Simulation summary

Formula	Symmetry	Theory	Remark	E_mix (ref. Ra₂ScSbO₆ and Ca₂ScSbO₆, both Fm3̄m) [meV/atom]
CaO₆RaSbSc	F4̄3m	PBEsol	doubtful: the cell and its end members may not have kept one structure	20.15